formula; system; functional; partial charge per In atom (Hirshfeld) [e]; lowest net atomic charge on I from Hirshfeld population analysis [e]; highest net charge on an individual iodine atom from Hirshfeld population analysis [e]; Hirshfeld spin density on each indium atom; lowest spin population on an individual iodine atom from Hirshfeld analysis; highest iodine atomic spin population (Hirshfeld)
gaseous [(InI3)2]⁺; doublet, rearranged, cation of: indium triiodide dimer; ωB97X-D3(BJ); 0.35; -0.04; 0.12; 0.01; 0.00; 0.48